Simulation summary

With PBEsol ΔSCF on HSE06 geometries, we obtain for an O atom (bonded to 2 Si at 1.65 to 1.68 Å with an angle of 137°; 2.9 Å from the defect's centre; 0.5 Å into the Si from the interface) at a Si vacancy (charge 0; 2.1 Å into the Si from the interface) in a stack of SiO2 on (001)-oriented Si with 1.5% compressive biaxial strain applied (remark: atoms' shifts narrowly missed their lab check; one small model of the interface) an O 1s binding energy shift with respect to the same atom without the defect of -0.22 eV, an O 1s initial-state shift referenced to the same atom without the defect of -0.02 eV and an O 1s chemical shift due to final-state effects, relative to the same atom in the defect-free system of -0.20 eV.
With rev-vdW-DF2//r²SCAN+rVV10, we obtain for the reaction O-H* + TiCl4 → O-TiCl3* + HCl (first ligand exchange) on hydroxylated rutile SnO2(110) with terminal OH at 4.7 nm⁻² and bridging OH at 4.7 nm⁻² (1.29 nm² simulation cell) (remark: r2SCAN+rVV10 missed its lab check on barriers; sensitive to the slab's thickness; the saddle may be that of another motion) a transition-state energy relative to an intermediate of 0.75 eV, an apparent barrier referenced to separated reactants of -0.16 eV and a reverse activation energy from an intermediate of 0.50 eV.
With LAK on r²SCAN geometries, we obtain for a Zn atom (neighbours O at 1.93, 1.94 and 2.00 Å; H at 1.69 Å; nearest metal Ga at 2.90 Å; 1.69 Å from the defect) at interstitial H (charge -1; as H on metal; nearest metals Zn at 1.7 Å, Ga at 1.8 Å, Ga at 2.7 Å, Zn at 2.8 Å and Zn at 3.0 Å) in gallium zinc oxide (amorphous, 1 Ga per 2 Zn) (remark: such values missed their lab check; a learned potential made the glass; usually not the lowest form at this charge; includes a lasting rearrangement of the glass) a QCC C_Q for Zn-67 of 12.2 MHz and an EFG tensor asymmetry of 0.80.
With rev-vdW-DF2//r²SCAN+rVV10, we obtain for the reaction Al* + 3 F* + 2 Hdmae(g) → Al vacancy + AlF(dmae)2(g) + 2 HF(g) (dmae = 2-dimethylaminoethoxide) at a top Al atom (originally bonded to 3 F and 3 O) on fluorinated alpha-Al2O3(0001), 10.2 F/nm² (with surface reconstruction, 1.37 nm² surface cell) (remark: r2SCAN+rVV10 missed its lab check on which materials etch; the surface has many rebuilt forms, and lower ones may exist) an overall reaction energy per removed atom of 3.21 eV.